Calculated properties

Q: What does DFT-PBE give for ScAlP₂ [P3m1]?
A: The directionally averaged hole effective mass (harmonic mean) is 2.290 m_0, the Voigt–Reuss–Hill shear modulus is 17.51 GPa, the Hill Young's modulus EH is 48.45 GPa, the C11 is 99.46 GPa and the C12 is 50.04 GPa.

Task: estimate the DFT (LDA) result for W₂Mo₂SSe₇ [Pm] (under biaxial strain of +4.5% in the (001) plane, other dimensions fixed).
Answer: directionally averaged hole effective mass (harmonic mean) 0.756 m_0

Task: estimate the rVV10 result for W₂Se₃Te [Cm] (remark: doubtful).
Answer: directionally averaged hole effective mass (harmonic mean) 1.003 m_0

Q: What does optB88-vdW give for SnGeSTe [R3m]?
A: The directionally averaged hole effective mass (harmonic mean) is 0.151 m_0.

Task: estimate the SCAN result for Ga₄P₃As [Cm] (+1.5% [010] uniaxial strain).
Answer: directionally averaged hole effective mass (harmonic mean) 0.203 m_0

Task: estimate the DFT-PBEsol result for Mg₂SiO₄ (magnesium orthosilicate) [Fd-3m] (remark: doubtful).
Answer: directionally averaged hole effective mass (harmonic mean) 2.746 m_0

Q: What does TPSS give for Mg₅Zn₂O₇ [C2/m] (remark: doubtful)?
A: The directionally averaged hole effective mass (harmonic mean) is 1.099 m_0.

Task: estimate the MS2 result for cubic perovskite potassium cadmium fluoride (remark: doubtful).
Answer: directionally averaged hole effective mass (harmonic mean) 0.978 m_0

Q: What does DFT (r2SCAN) give for CdSnMgO₃ [Pmm2]?
A: The directionally averaged hole effective mass (harmonic mean) is 1.300 m_0.

Q: What does PBE+D3(BJ) give for an ultrathin sheet of GaSe (gallium selenide)?
A: The directionally averaged hole effective mass (harmonic mean) is 3.297 m_0 and the average two-dimensional elastic modulus E2D is 69.93 N/m.

Q: What does DFT (r2SCAN) give for Y4HfZrO10 [Amm2] (+2.25% biaxial strain in the (100) plane)?
A: The directionally averaged hole effective mass (harmonic mean) is 1.787 m_0.

Task: estimate the PBE+D3(BJ) result for Mo₂SSe₂Te [P3m1] (-0.75% (0001) biaxial strain).
Answer: directionally averaged hole effective mass (harmonic mean) 1.090 m_0, strain energy 1.710 meV/atom and average of the two in-plane principal stresses (tension taken as positive) -1.686 GPa

Task: estimate the optB86b-vdW result for Sn₃SiC₄ [P-43m].
Answer: directionally averaged hole effective mass (harmonic mean) 0.536 m_0

Q: What does DFT-PBEsol give for Mg5ZnO6 [Cm]?
A: The directionally averaged hole effective mass (harmonic mean) is 2.512 m_0.

Task: estimate the RPBE result for Y₂CdSe₄ [Fd-3m] (under 1 GPa).
Answer: directionally averaged hole effective mass (harmonic mean) 0.357 m_0

Q: What does DFT (r2SCAN) give for an ultrathin sheet of GaTe (gallium telluride)?
A: The directionally averaged hole effective mass (harmonic mean) is 1.918 m_0 and the average two-dimensional elastic modulus E2D is 65.31 N/m.

Task: estimate the DFT-PBEsol result for Zn₅S₂Te₃ [R3m].
Answer: directionally averaged hole effective mass (harmonic mean) 0.198 m_0

Q: What does DFT (LDA) give for Ti₄PdPt₃Sn₄ [P-43m] (in the Ti₄PdPt₃Ge₄ lattice)?
A: The directionally averaged hole effective mass (harmonic mean) is 0.753 m_0.

Q: What does PW91 give for HgZn₃S₄ [P3m1] (-1.5% (0001) biaxial strain)?
A: The directionally averaged hole effective mass (harmonic mean) is 0.414 m_0.

Task: estimate the DFT (LDA) result for Sn4S2SeTe [Pm].
Answer: directionally averaged hole effective mass (harmonic mean) 0.815 m_0

Task: estimate the DFT-PBE result for MgCdZn₂O₄ [Amm2] (+2.4% (001) biaxial strain).
Answer: directionally averaged hole effective mass (harmonic mean) 0.508 m_0, strain energy 8.125 meV/atom and average of the two in-plane principal stresses (tension taken as positive) 3.929 GPa

Task: estimate the DFT (r2SCAN) result for Sr2ZrTiO6 [Fm-3m] (+2% biaxial strain in the (111) plane).
Answer: directionally averaged hole effective mass (harmonic mean) 1.273 m_0, strain energy 10.05 meV/atom and average of the two in-plane principal stresses (tension taken as positive) 6.298 GPa

Q: What does DFT (LDA) give for Sc2GaAl2N5 [R3m]?
A: The directionally averaged hole effective mass (harmonic mean) is 0.739 m_0.

Task: estimate the DFT-PBE result for PtPdSe₂S₂ [P2₁/c] (under biaxial strain of +1.6% in the (001) plane, other dimensions fixed) (remark: doubtful: it relaxed to a cell whose proportions differ from the given one's by over 8%).
Answer: directionally averaged hole effective mass (harmonic mean) 1.246 m_0, strain energy 3.448 meV/atom and average of the two in-plane principal stresses (tension taken as positive) 1.395 GPa